orthorhombic GaAl2As2Sb (Imm2, #44) by EV93 → mean electron effective mass 0.27 electron masses
FeIr2Pt (I-4m2) by PET-OMat-S (machine-learned potential) → bulk modulus 177 GPa
triclinic V2CrS6 (P-1, #2), point defect Mo_Cr, 1-in-4 replacement by PBEsol+DMFT → largest lasting moment of a d shell in the paramagnet 2.452 μB, largest instantaneous moment of a d shell 2.873 μB
CeCuOS (P4/nmm) by PBEsol → largest spin moment on one atom 0.860 μB
monoclinic In6PSb5 (Cm, #8) by HSE06 → calculated gap between filled and empty levels 0.149 eV
rhombohedral MgAl2Se4 (R-3m, #166), atomically thin sheet, 2-layer by HSE06+D3 → mean distance to the nearest neighbour 2.387 Å, height between the outermost atoms 22.47 Å, mean spacing of the layers 12.96 Å
monoclinic Sr2ScBiO6 (P21/c, #14) by HSE06 → calculated band gap 3.87 eV
orthorhombic GeSi2(001) surface (Pmna, #53), H-terminated 5.5 Å slab by sX-LDA → electron affinity 3.27 eV
AgPbSeF (P4/nmm), (100) surface, 8.2 Å film by HSE06 → calculated band gap 2.24 eV
monoclinic Mg4Co(001) surface (C2/c, #15), thickness t = 3.9 Å by HISS → net magnetic moment 0.38 μB per atom
monoclinic Zn8S6TeSe (Pm, #6) by r2SCAN → hole mass (harmonic mean over directions) 0.352 m_e, median energy of the optical transitions 6.321 eV, energy of mixing from Zn4S3Te and Zn4S3Se in the R3m structure 1.286 meV/atom
trigonal Ga3AlP2Sb2 (P3m1, #156) by PBEsol → formation energy -0.18 eV per atom
Hf2Co2In, (100) surface slab, ~7 Å thick, indexed on the ordered crystal's axes, outermost Co replaced by Ir by r2SCAN → density of states within about 0.2 eV of the Fermi level 0.690 states/eV per atom
orthorhombic SeS (selenium monosulfide) (P212121, #19), point defect Te_Se (site 2 of 2), 1-in-16 replacement by rVV10 → substitution energy 0.05 eV
GdSeO3Cl (Pnma), P substituting for O (2-fold site), 1 in 12 by PBEsol+SOC (remark: doubtful) → net spin moment of the cell 28.82 μB, largest spin moment on one atom 6.742 μB, largest orbital moment on one atom, in size 0.034 μB
tetragonal BaNb4O6 (P4/mmm, #123), point defect Sn_Nb (5-fold site), 1-in-16 replacement by HSE06 → density of states within about 0.4 eV of the Fermi level 0.134 states/eV per atom
KTlI2 (R-3m), Pb substituting for Tl, 1 in 7 by LDA (remark: doubtful: the moment doesn't fit the electron count, so bands are partly filled on this k-mesh) → net spin moment of the cell 0.500 μB, largest spin moment on one atom 0.352 μB
tetragonal Sc3Co2Pd (P4/mmm, #123) by PBEsol+SOC → density of states within about 0.2 eV of the Fermi level 0.492 states/eV per atom, largest spin moment on one atom 0.668 μB, largest orbital moment on one atom, in size 0.035 μB
Zr2TaSi2 (P4/mbm), (100) surface, 17.1 Å film by HSE06 → calculated band gap 0.00 eV
CaPt2AlSi (P4/nmm), (100) surface, 8.3 Å film by r2SCAN → density of states within about 0.2 eV of the Fermi level 0.447 states/eV per atom
EuZn2SiGe (Cmcm) by HSE06 → calculated band gap 0.00 eV
Nb2CrRuN2 (P4mm), neutral N vacancy (next to 1 Cr and 5 Nb), 24-atom cell by HSE06 → density of states within about 0.4 eV of the Fermi level 0.301 states/eV per atom, spin polarisation near the Fermi level 6.08 %, net spin moment of the cell 7.161 μB, largest spin moment on one atom 3.115 μB
monoclinic KEuSiS4 (P21/m, #11), neutral point defect Vac_S (site 1 of 3), supercell of 28 atoms by PBEsol → density of states within about 0.4 eV of the Fermi level 1.216 states/eV per atom, spin polarisation near the Fermi level 95.93 %, net spin moment of the cell 26 μB, largest spin moment on one atom 6.580 μB
monoclinic Pt4S3Se5 (Cm, #8) by rVV10 → volume 20.8 Å³ per atom